Simulation summary

1. Cd, (001)-cut slab, about 11 Å thick: optB86b-vdW work function 4.3 eV